With PET-MAD-S 1.6 (machine-learned potential), we obtain for ordered Hg0.8Zn0.2S [R3m] a bulk modulus of 57 GPa.
With PBEsol, we obtain for orthorhombic ZnSiN2 [Pna21] (+1% biaxial strain in the (001) plane, other dimensions held) an E_strain of 3.192 meV atom⁻¹ and an average in-plane stress (σxx + σyy)/2 (tensile > 0) of 4.880 GPa.
Calculations on ordered Ga0.5Al0.5P0.75Sb0.25 [C2] (under 3 GPa) with HSE06 yield a calculated band gap of 1.68 eV.
Calculations on Al5InP4As2 [P3m1] with PET-MAD-S 1.6 (machine-learned potential) yield a Voigt–Reuss–Hill shear modulus of 40.82 GPa, an aggregate Young's modulus Y (VRH) of 103.2 GPa, a C11 of 133.3 GPa, a C12 of 45.04 GPa, a C13 of 36.69 GPa and a C33 of 150.8 GPa.
Calculations on Ru3Nb2Sc [P4/mmm] with PBEsol yield a ρ of 9.470 g/cm^3, an average nearest-neighbor distance ⟨dNN⟩ of 2.705 angstrom, an a-axis lattice constant of 3.145 angstrom, a c-axis lattice parameter of 9.464 angstrom and a mean distance between the scandium site and the 14 closest atoms of 2.932 angstrom.
With DD-r2SCANH, we obtain for BeNaSb [P6_3/mmc] a calculated smallest valence-to-conduction band gap at the same k-point of 2.346 eV.
With r2SCAN, we obtain for TiNbCN [P-6m2] (fixed NbMoCN cell) a DOS near EF (about ±0.2 eV) of 0.371 states/eV per atom.
Calculations on VCu2AgSe4 [P-42m] with BLYP (remark: without LO-TO splitting) yield a highest Γ-point phonon frequency of 313 cm-1.
Calculations on GaMn2AgTe4 [I-42m] with mBJ yield a maximum site-projected spin moment of 4.181 μ_B.
With PBEsol, we obtain for AuNbB [P-62m] a DOS near EF (about ±0.2 eV) of 0.712 states/eV per atom, a Voigt–Reuss–Hill shear modulus of 94.51 GPa, an aggregate Young's modulus Y (VRH) of 250.7 GPa, a C11 of 358.8 GPa, a C12 of 184.8 GPa and a C13 of 196.2 GPa.
Calculations on Pd2PtFe3 [Cmmm] with PBEsol yield a bulk modulus of 207 GPa.
Calculations on Mn3FeB2 [Fmm2] with LDA yield a DOS near EF (about ±0.2 eV) of 0.972 states/eV per atom.
Calculations on InRu3V2 [P4/mmm] with r2SCAN+rVV10 yield a volume per atom of 14.3 Å³ per atom.
Calculations on GaPtTi [P6_3/mmc] with r2SCAN+SOC yield a formation energy of -0.88 eV/atom.
Calculations on Pd2LaMgSi [I-4m2] with MACE-MPA-0 (machine-learned potential) yield a bulk modulus of 83 GPa.
With HSE06, we obtain for SnGaAlMgAs4 [I-4] (under 4 GPa) a volumetric change of -5.474 %.